Simulation summary

Q: What does PBEsol0 give for tetragonal CsRbOsO₄ [I4̄]?
A: The energy of mixing from Rb2OsO4 and Cs2OsO4 in the I-42m structure is -0.335 meV/atom.